First-principles data

With PBEsol on HSE06 geometries, we obtain for yttrium on the hafnium site in baddeleyite-type HfO2 (charge +1, spin 1, about C1 symmetry, nucleus: Hf with 7 O at 2.04 to 2.22 Å, 2.14 Å from the atom with the most spin) (remark: a lower, rearranged state exists; the isotropic part lacks core polarization) an A_iso(¹⁷⁷Hf) of -6.96 MHz and a dipolar ¹⁷⁷Hf hyperfine coupling constant T (A∥ = a_iso + 2T) of -0.23 MHz.